1. monoclinic Al2InP3 (Cc): r2SCAN shifted to the HSE06 gap refractive index at 589 nm (at 18° from c) 3.01, refractive index at 589 nm (along b) 3.03, refractive index at 589 nm (at 37° from a) 3.04
2. tetragonal AgLiKPS4 (I-4): r2SCAN shifted to the HSE06 gap refractive index at 589 nm (across c) 2.25, refractive index at 589 nm (along c) 2.18